First-principles data

monoclinic Ba4Zn2BiSb3 (space group Cm) / GGA-PBE / average distance from Bi to its 2 nearest neighbors: 2.897 angstrom / average distance from Sb to its 2 nearest neighbors: 2.809 angstrom